* (20-1)-oriented Sc8Te3 surface (C2/m, #12), outermost layer ScTe, subsurface Sc: r2SCAN vacuum work function 3.46 eV
* chalcopyrite BeSnAs2, Sn interstitial (Sn_i): r2SCAN with HSE06 band edges (remark: further charges may be stable) emission FWHM at room temperature for hole capture in charge state +1 0.17 eV
* (0001)-oriented HoAgPb surface (P6_3mc, #186), outermost layer Ag, subsurface Pb and, on the other side, outermost layer Ho, subsurface Pb: r2SCAN average surface energy 1.27 J/m2, mean tensile surface stress averaged over in-plane directions -0.3 N/m
* (100)-oriented Sc3C4 surface (P4/mnc, #128), outermost layer Sc (out of Sc3C3), subsurface C (out of ScC3), 2 Sc, ScC2 (out of ScC3), 2 C, Sc2C3 (out of Sc3C3), Sc3C4 and Sc3C3: r2SCAN isotropic part of the surface stress tensor (positive for tension) 0.0 N/m
* Ni2Sc2O7 (Fd-3m, #227), H at an interstitial site (H_i), in equilibrium with the phases into which the crystal would decompose: r2SCAN with HSE06 band edges defect formation energy at the valence band maximum (q = +1) -0.53 eV, defect formation energy at the valence band maximum (q = 0) 1.44 eV
* (101)-oriented Cu2TiS4 surface (Imma, #74), outermost layer a half layer of S, subsurface Cu and, on the other side, outermost layer a half layer of S, subsurface S: r2SCAN average surface energy 0.61 J/m2, mean tensile surface stress averaged over in-plane directions 0.3 N/m
* GaGeTe (R-3m), N on Te's site, in the growth that favours it most: r2SCAN+rVV10 with HSE06 band edges defect formation energy at mid-gap 1.54 eV
* ZrNi2 (Fd-3m), (110) surface, ending in half a plane of Ni over ZrNi: r2SCAN isotropic part of the surface stress tensor (positive for tension) 1.2 N/m